According to DFT (r2SCAN), an O atom (bonded to 1 In and 2 Ga at 1.79 to 2.16 Å) in amorphous indium gallium oxide with an atomic In:Ga ratio of 1:5 (undefected host, quenched structure no. 1) (remark: such values missed their lab check; a learned potential made the glass) has a quadrupole coupling C_Q of ¹⁷O of 5.18 MHz and a field-gradient asymmetry η of 0.28.

At the DFT (r2SCAN) level, an O atom (bonded to 1 In, 1 Ga and 1 Zn at 1.80 to 2.25 Å) in amorphous InGaZnO4 (cooled at 270 K/ps) (defect-free, quenched sample 4) (remark: such values missed their lab check; a learned potential made the glass; the sign means little, as η is near 1) shows a quadrupole coupling C_Q of ¹⁷O of 4.27 MHz and a field-gradient asymmetry η of 0.96.

At the r²SCAN + Boltzmann transport with a constant relaxation time level, hexagonal Zr5CSb3 (space group P63/mcm, no. 193) (r²SCAN geometry) (remark: this method missed its lab check on Hall coefficients for a constant mean free path) shows an ordinary weak-field Hall coefficient at 295 K (negative if electron-like) (field along a) of -1.75 ×10⁻¹⁰ m³/C, an ordinary weak-field Hall coefficient at 295 K (negative if electron-like) (field along c) of -20.8 ×10⁻¹⁰ m³/C and an ordinary weak-field Hall coefficient at 295 K (negative if electron-like) (averaged over directions) of -8.08 ×10⁻¹⁰ m³/C.

At the transition-state theory on r²SCAN+rVV10 level, the reaction [C2H3O2]* + HfCp(OMe)3 → OMe* + [C2H3O2]Hf(C5H5)(OMe)2 (HfCp(OMe)3 = (cyclopentadienyl)trimethoxohafnium) at a full inhibitor layer of acetic acid (bound by AcOH + OH* → C2H3O2* + H2O; 3.4 per nm²) on amorphous SiO2 with 4.1 OH per nm² (1.45 nm² cell, gas at 10 Pa) (remark: not checked against measurements; one patch of a glass that a learned potential made; the slab has a lower form; with estimated vibrations) shows a log10 of the net rate per site in s⁻¹, ignoring competing reactions (150 °C) of -5.3, a log10 of the net rate per site in s⁻¹, ignoring competing reactions (250 °C) of -5.3 and a log10 of the net rate per site in s⁻¹, ignoring competing reactions (350 °C) of -5.3.

At the LAK on r²SCAN geometries level, an O atom (bonded to 1 In and 3 Zn; 3.23 Å from the defect) at an O vacancy holding two H (charge +2; as one H on metal and a hydroxyl; the missing O was bonded to 2 In and 2 Zn; nearest metals Zn at 1.8 Å, Zn at 2.3 Å, In at 2.5 Å, In at 2.6 Å and Zn at 2.8 Å) in amorphous In-Zn oxide (In:Zn = 1:3) (remark: such values missed their lab check; a learned potential made the glass) shows a quadrupole coupling C_Q of ¹⁷O of -1.67 MHz.

At the ωB97X-D3(BJ) level, gaseous MgMeCl⁺ (doublet, cation of: chloro(methyl)magnesium) shows a Mg-C distance of 2.343 Å, a Mg-Cl distance of 2.117 Å and a C-Mg-Cl angle of 179 degrees.

According to B2GP-PLYP-D3(BJ)//ωB97X-D3(BJ), the gas-phase ion-pair formation e⁻ + Si(NH2)(NMe2)2 → Si(NH2)(NMe2)⁺ + NMe2⁻ + e⁻ (remark: not checked against measurements) has a thermochemical threshold energy at 0 K of 9.21 eV.

According to r²SCAN+rVV10, a top Ga atom (originally bonded to 3 F and 2 O) carrying 2 py (py = pyridine) on fluorinated β-Ga2O3(010), θ(F) = 11.6 nm⁻² (1.37 nm² supercell) (remark: a state may be metastable; crowded by its periodic images; the surface is metastable, as it has a lower form) has a Bader charge of the Ga atom of 1.98 e, a total Bader charge of the ligands of 0.47 e, an outward displacement of the Ga atom of 1.42 Å, a length of the Ga atom's shortest bond to the surface of 1.80 Å and a number of the Ga atom's remaining bonds to the surface of 3.

At the rev-vdW-DF2 level, Al(CH3CH(CH2)CH3)I2 adsorbed on Al/Sc-terminated Al3Sc(111) (remark: some starts fell apart, so it may be short-lived) shows a shortest bond from adsorbate Al to surface Al of 2.63 Å, a shortest bond from adsorbate Al to surface Sc of 3.17 Å, a shortest bond from adsorbate I to surface Sc of 3.02 Å, a shortest bond from adsorbate I to surface Al of 3.25 Å, a Al-C bond length within the adsorbate of 2.00 Å and a longest C-C bond length within the adsorbate of 1.54 Å.

According to hybrid DFT (HSE06), Nb on Hf's site in free-standing monolayer 1T-HfS2 (remark: not checked against measurements) has a formation energy when neutral (from bcc Nb and hcp Hf) of 2.37 eV.

According to PBE0-D3(BJ), the gas-phase reaction GaH2(OH) → GaH + H2O (remark: not checked against measurements) has an activation enthalpy at 298 K (one step) of 231.6 kJ/mol and an activation entropy at 298 K and 1 bar (one step) of 10 J/(mol K).

At the harmonic transition-state theory on optB88-vdW//rev-vdW-DF2 level, the reaction CHCO* → CHC* + O* on Ni(111) (remark: the same calculation in rev-vdW-DF2 missed its lab check on barriers) shows a log10 of the forward rate constant in s⁻¹ (200 °C) of -5.2, a log10 of the forward rate constant in s⁻¹ (300 °C) of -2.1, a log10 of the forward rate constant in s⁻¹ (400 °C) of 0.1 and a log10 of the backward rate constant in s⁻¹ (300 °C, per site at unit coverages) of -2.7.

According to DFT (r2SCAN), an O atom (bonded to 2 Ga and 1 Zn at 1.83 to 1.95 Å) in amorphous gallium zinc oxide with an atomic Ga:Zn ratio of 2:1 (undefected host, quenched structure no. 2) (remark: such values missed their lab check; a learned potential made the glass) has a quadrupole coupling C_Q of ¹⁷O of 4.76 MHz and a field-gradient asymmetry η of 0.30.

According to HSE06 (relaxed in HSE06), amorphous gallium zinc oxide (5:1 Ga:Zn) with one O replaced by Cl (O site, d(O–Ga) = 1.90, 1.92 Å and d(O–Zn) = 2.01, 2.12 Å in the defect-free cell, EF = E_CBM, chemical potentials from ½Cl2 and ½O2) (remark: a learned potential made the glass; not checked against measurements; one site in one model) has a formation energy (charge +1) of 3.42 eV and a formation energy (charge -1) of 3.67 eV.

At the hybrid DFT (HSE06) level, Ni on In's site in bixbyite In2O3 (space group Ia-3) (in its lowest form at each charge) (remark: not checked against measurements) shows a transition level above valence band (+1/0) of 1.07 eV, a pressure coefficient of the transition level's height above the valence band (+1/0) of 18 meV/GPa and a pressure coefficient of the transition level's depth below the conduction band (+1/0) of 19 meV/GPa.

According to r²SCAN with HSE06 band edges, interstitial Ti in MgO (space group Fm-3m) (in the growth that favours it most, with chemical potentials relative to the elements of -0.07 eV for Ti) (remark: a lower state may be missing; an unsure finite-size correction; not checked against measurements) has a formation energy with Fermi level at valence band top (charge +3) of -2.76 eV and a formation energy with Fermi level in mid gap of 7.05 eV.